Computed values

Crystal; Space group; Method; Calculated minimum direct band gap [eV]
two-layer pseudowollastonite (CaSiO3); C2/c; r²SCAN; 5.50